## intermetallic Ti$_3$Rh$_2$Cd$_3$ in P$\bar{6}$2m, (10$\bar{1}$0) surface
RPBE results
RPBE adsorption energy of CO: -1.976 eV

## ordered Mg$_{0.125}$Zn$_{0.875}$O in P3m1, Li$_{Zn}$
r2SCAN, against HSE06's band edges results
depth ΔE of the deepest defect level from the closer of E$_c$ and E$_v$: 0.49 eV
acceptor charge transition level referenced to the VBM: 0.49 eV